Simulation summary

cubic Al1 Mg1(001) slab (space group Fd-3m), 10.6 Å film by DFT-LDA (remark: doubtful: it includes the strain energy of another functional's geometry) → specific surface energy 0.94 J m⁻²
trigonal Cd6 S5 Se1 (space group P3m1) by MACE-MPA-0 (machine-learned potential) → elastic stiffness c44 12.40 GPa, polycrystalline Poisson's ratio ν (Hill average) 0.365
tetragonal Ge2 Th3(101) slab (space group P4/mbm), 3.6 Å film by DFT (PBEsol) → work function 3.55 eV
tetragonal As1 Nb1 (space group I41md), hafnium at the niobium position (HfNb), 1 in 18 by DFT (PBEsol) → substitution energy -0.42 eV